Task: estimate the r2SCAN on r2SCAN+rVV10 geometries result for a C atom (in C3H7ClSi; bonded to 3 H and C) of reacted Si(nPr)Cl3 (split into C3H7ClSi (on O and Ru) and 2 × Cl (on Ru)) on Ru(0001), with a quarter layer of O in hcp hollows (2×2) (coverage 0.99 per nm²) (remark: other products may be lower).
Answer: Bader charge of C (ground state) 0.02 e

Q: What does r2SCAN on r2SCAN+rVV10 geometries give for a C atom (in C11H24HfN3; bonded to 3 H and N; one of 6 alike) of reacted HfCp(NMe2)3 (turned into C11H24HfN3 (with H from the slab, on O)) on am-SiO2 with a surface OH concentration of 4.1 per nm² (coverage 0.69 per nm²) (remark: one small patch, and a learned potential made the glass; the surface is metastable, as it has a lower form; other products may be lower)?
A: The Bader charge of C (ground state) is 0.39 e, the Bader charge of C (with the core hole, counting its charge) is -0.78 e, the adsorbate's gain of Bader electrons with the core hole (which overstates the charge transfer) is 0.06 and the range of the initial-state C 1s shifts over the like atoms (highest less lowest) is 0.82 eV.

Task: estimate the r2SCAN on r2SCAN+rVV10 geometries result for a C atom (bonded to O and 3 C) of intact adsorbed tBuOH on am-Al2O3 with a surface OH concentration of 7.2 per nm² (coverage 0.90 per nm²) (remark: one small patch, and a learned potential made the glass; the surface is metastable, as it has a lower form).
Answer: Bader charge of C (ground state) 0.46 e, Bader charge of C (with the core hole, counting its charge) -0.59 e and adsorbate's gain of Bader electrons with the core hole (which overstates the charge transfer) 0.09

Q: What does r2SCAN on r2SCAN+rVV10 geometries give for a C atom (in C5HF6O2; bonded to O and 2 C; one of 2 alike) of reacted hexafluoroacetylacetone (enol) (split into C5HF6O2 (on Hf) and H (on O)) on hydroxyl-covered monoclinic HfO2(-111) with OH densities of 2.3 nm⁻² (terminal) and 2.3 nm⁻² (bridging) (coverage 0.76 per nm²) (remark: other products may be lower)?
A: The Bader charge of C (ground state) is 0.92 e.

Task: estimate the r2SCAN on r2SCAN+rVV10 geometries result for a C atom (in C2H5; bonded to 3 H and C) of reacted GaEt3 (split into C4H10FGa (with F from the slab, with no bond to the surface) and C2H5 (on Si)) on F/Si(100)-(2×1) (1 ML, one F per dimer atom) (coverage 0.85 per nm²) (remark: other products may be lower).
Answer: Bader charge of C (ground state) 0.06 e, Bader charge of C (with the core hole, counting its charge) -1.11 e and adsorbate's gain of Bader electrons with the core hole (which overstates the charge transfer) 0.20

Task: estimate the r2SCAN on r2SCAN+rVV10 geometries result for a C atom (in CH3; bonded to 3 H, and to 3 Mo of the surface) of the adsorbed product of the step NMe2* → NMe* + CH3* (earlier: NMe2 is adsorbed alone) on clean Mo(110) surface (coverage 0.89 per nm²) (remark: the product may have lower forms).
Answer: Bader charge of C (ground state) -0.60 e, Bader charge of C (with the core hole, counting its charge) -1.30 e and adsorbate's gain of Bader electrons with the core hole (which overstates the charge transfer) 0.61